compound; space group; functional; result
SmCoH6; No. 166; r2SCAN; "magnitude of the H quadrupole coupling constant 0.075 MHz; highest NQR transition frequency for H 0.063 MHz"
Pd6InO8; No. 225; r2SCAN; "main component Vzz of the EFG tensor at In 0.00 ×10²¹ V/m²; main component Vzz of the EFG tensor at O -6.85 ×10²¹ V/m²; quadrupole asymmetry parameter for oxygen 0.00; magnitude of the O quadrupole coupling constant 4.24 MHz; highest NQR transition frequency for O 1.27 MHz"
Ta2PdSe4S2; No. 12; HSE06; computed energy band gap 0.0 eV
Mg4Ag2Ga; No. 166; r2SCAN; mean atomic volume 20 A^3/atom
TaNb6W; Amm2; r2SCAN; "mean Ta Bader volume 18.6 Å³; mean Nb Bader volume 16.9 Å³; mean W Bader volume 21.4 Å³"
Y2V4Al3N3; No. 15; r2SCAN; resistivity–mean free path product along the worst axis 99.7 ×10⁻¹⁶ Ω m²
SmYNCl3; No. 12; r2SCAN; "electron DOS effective mass 1.8 m_0; electron effective density of states (Nc) at room temperature 6.1e+19 per cm³; energy of the next conduction band above the lowest one 1.36 eV; mh* 2.3 m_0; hole DOS mass mdh 7.5 m_0; effective density of states at the valence band edge at room temperature 5.2e+20 per cm³"
La6IrP2Se3; No. 12; r2SCAN+rVV10; "N_5d(EF) of La in states/(eV·La atom) 0.68; N_4f(EF) of La in states/(eV·La atom) 0.071; N_5d(EF) of Ir in states/(eV·Ir atom) 0.18; N_3p(EF) of P in states/(eV·P atom) 0.070; N_4p(EF) of Se in states/(eV·Se atom) 0.049"
Pb13O10Br6; No. 15; r2SCAN; "6s-projected electron count per Pb site in the occupied bands 1.8; occupied Pb 6s band center relative to the valence band maximum -5.99 eV; 6p-projected electron count per Pb site in the occupied bands 1.1; occupied Pb 6p band center relative to the valence band maximum -2.58 eV; 2p-projected electron count per O site in the occupied bands 4.9; occupied O 2p band center relative to the valence band maximum -2.29 eV"
Sr2NiAl4Ge2; No. 139; r2SCAN; "N_4d(EF) of Sr in states/(eV·Sr atom) 0.31; N_3d(EF) of Ni in states/(eV·Ni atom) 0.14; N_3p(EF) of Al in states/(eV·Al atom) 0.081; N_4s(EF) of Ge in states/(eV·Ge atom) 0.018; N_4p(EF) of Ge in states/(eV·Ge atom) 0.16"
H10B2N2; No. 7; r2SCAN+rVV10; average electron effective mass 1.40 m_0
C8H6FNO; No. 4; r2SCAN+rVV10; stiffness matrix element C46 -1.4 GPa